{"formula": "(101) face of alpha-cristobalite SiO2 carrying 4.9 hydroxyls per square nanometre as single silanols", "case": "C atom (in C8H8O2Ru; bonded to O and Ru; one of 2 alike) of the adsorbed product of the step Ru(chd)(CO)3 → Ru(chd)(CO)2* + CO (chd = 1,3-cyclohexadiene), areal coverage of 0.61 per square nanometer", "xc": "r²SCAN ΔSCF on r²SCAN+rVV10 geometries", "remark": "its lab check passed, but had no case like this; the product may have lower forms", "C 1s binding energy (referenced to the vacuum level of the adsorbate-free surface, calibrated to one measured line) [eV]": 292.08}
{"formula": "Co(CH2CHCH2)(CO) adsorbed on CoSi(100) exposing both Co and Si atoms", "xc": "rev-vdW-DF2", "maximum C-C bond length within the adsorbate [Å]": 1.52, "internal C-H bond length of the adsorbate [Å]": 1.16, "internal C-O bond length of the adsorbate [Å]": 1.18}
{"formula": "zircon-type ZrSiO4", "case": "point defect Er_Zr", "xc": "r²SCAN with HSE06 band edges", "remark": "a further charge may be stable; this method missed its lab check", "most positive thermodynamically stable charge state [e]": 0.00, "lowest stable net charge [e]": -1}
{"formula": "gaseous InMe2(NMe3)", "case": "name: dimethyl(trimethylamine)indium", "xc": "ωB97X-D3(BJ)", "r(In-C) (center to ligand) [Å]": 2.190, "In–N distance [Å]": 2.428, "C–In–C valence angle [degrees]": 117, "θ(C–In–N) [degrees]": 96}